First-principles data

DFT-r2SCAN gives F4Li2Zn (C2/m) an electron mass (along b) of 0.59 m_e, an electron mass (at 15° from the normal to the ab plane) of 0.68 m_e and an electron mass (at 15° from a) of 0.78 m_e.

DFT-r2SCAN predicts that Rb2NaAl6F21 (C2) has an electron mass (at 2° from a) of 0.55 m_e, an electron mass (along b) of 0.56 m_e and an electron mass (at 2° from the normal to the ab plane) of 0.58 m_e.

r²SCAN+U gives Fe3MgO12P3 (P1) an electron mass (at 7° from b) of 20 m_e and an electron mass (at 8° from the normal to the bc plane) of 30 m_e.

DFT-r2SCAN gives GaP (P42/mnm) an electron mass (in the ab plane) of 0.25 m_e and an electron mass (along c) of 0.38 m_e. In the lab, GaP (F-43m) shows an electron mass of 0.25 m_e (n-type, cyclotron mass, B along [100], pulsed-field cyclotron resonance). In the lab, GaP (zincblende, F-43m) shows an electron mass of 0.35 m_e (X minimum).